First-principles data

## clean (001)-oriented C54 TiSi₂ surface, surface Ti atom (bonded to 8 Si, and to F of the adsorbate; 0.1 Å above the adsorbate-free surface's top heavy atom; one of 3 alike) beside reacted TaF5 (split into F4Ta (on Si and Ti) and F (on Ti)), surface coverage 0.64 nm⁻²
r2SCAN ΔSCF on r2SCAN+rVV10 geometries results
remark: its lab check passed, but had no case like this; the thin slab distorts; the surface is metastable, as it has a lower form; its calibration, in a metal, may not carry over; other products may be lower
Ti 2p3/2 BE (vs. E_F, one-point calibration to experiment): 454.17 eV

## hydroxylated anatase TiO₂(001) surface (4.7 terminal OH/nm²), surface Ti atom (bonded to 5 O, and to N of the adsorbate; 1.6 Å below the adsorbate-free surface's top heavy atom) beside intact adsorbed NH3, surface coverage 0.78 nm⁻²
PBEsol ΔSCF on r2SCAN+rVV10 geometries results
remark: the real surface's full reconstruction is left out; its calibration, in a metal, may not carry over; at best metastable, as a reacted form is lower; less sure for a transition metal in a compound
binding energy E_b of the titanium 2p3/2 level with respect to the vacuum level of the surface without adsorbates (calibrated to one measured line): 463.00 eV

## clean (100) surface of TiN, surface Ti atom (bonded to 5 N, and to C of the adsorbate; 0.1 Å above the adsorbate-free surface's top heavy atom) beside the adsorbed product of the step AlEt3 → AlEt2* + Et*, surface coverage 0.86 nm⁻²
PBEsol ΔSCF on r2SCAN+rVV10 geometries results
remark: its lab check passed, but had no case like this; its calibration, in a metal, may not carry over; the product may have lower forms
Ti 2p3/2 BE (vs. E_F, one-point calibration to experiment): 454.96 eV